Calculated properties

r²SCAN predicts that a nearest-neighbor v_Si–H_i pair in 4H-carborundum (P6_3mc, #186) (at the h site of Si, total magnetic moment 2 μ_B for q = -1 and 1 μ_B for q = -2, metastable configuration for q = -2) (remark: the spin is unsure; such barriers missed their lab check, and real ones can be far lower) has a Marcus electron-capture barrier, q = -1 of 0.11 eV and an activation barrier for capture of a hole at charge -2, Marcus model of 2.24 eV.